Calculated properties

| crystal | symmetry | system | theory | work function [eV] |
|---|---|---|---|---|
| Ti4CSb2 | - | (001) slab, thickness t ≈ 14 Å (ordered-cell indices), Sc substitution at the outermost Ti sites | PBEsol | 3.26 |
| MoVC2 | - | (10-10) film, about 10 Å thick, with B for the outermost C | HISS | 4.89 |
| FeZr3N(110) slab | Cmcm, orthorhombic | 12.5 Å thick film | LDA | 3.28 |
| Pd3Zn2Al2 | R-3m | (0001) surface, 13.6 Å film | r²SCAN | 4.26 |